Sc2CI2 (space group P-3m1); HSE06+D3(BJ); calculated minimum vertical band gap 1.936 eV
NiMo8 (space group #139); MACE-MPA-0 (machine-learned potential) (remark: without LO-TO splitting); highest-frequency Γ mode without LO–TO splitting 211 cm^-1
Mg2LaSi2 (space group #164); MS2; density of states N(E) averaged over approximately E_F ± 0.2 eV 0.576 states/eV per atom
AuAgK2Te2 (space group #187); hybrid DFT (HSE06); elastic tensor component C44 9.98 GPa; VRH Poisson's ratio 0.264; polycrystalline longitudinal sound velocity 2.944 km s⁻¹; speed of sound (shear waves, polycrystal) 1.666 km s⁻¹; Debye temperature from elastic constants 173.3 K
NbPt6Ga (space group P4/mmm); mBEEF; volume 15 Å³/atom
ZnAuAgSiS4 (space group #82), biaxial ε_∥ = +1%, (001) plane; GLLB-SC; calculated band-gap energy 1.9 eV
W4Mo3 (space group I4/mmm), +1% uniaxial strain along [110]; DFT (r2SCAN); mean lateral strain ε_lat -0.286 %
TaCrPt6 (space group P-6m2); DFT (r2SCAN); elastic tensor component C33 394.0 GPa; elastic tensor component C44 65.05 GPa; largest atomic spin magnetic moment 3.360 μ_B; VRH Poisson's ratio 0.349; polycrystalline longitudinal sound velocity 4.433 km s⁻¹; speed of sound (shear waves, polycrystal) 2.137 km s⁻¹
FeCoPtAu5 (space group Pmm2); hybrid DFT (HSE06); enthalpy of formation -0.1 eV atom⁻¹
Ga4In2PSb5 (space group #156); BEEF-vdW; volume 31 Å³/atom
Mo6WNb (space group #123); WC; density of states N(E) averaged over approximately E_F ± 0.2 eV 0.527 states/eV per atom
CsInBiH (space group P3m1), +2% biaxial strain in the (0001) plane, other dimensions held; BLYP; E(ε) − E(0) 4.102 meV/atom; avg. in-plane stress (+ = tension) 0.837 GPa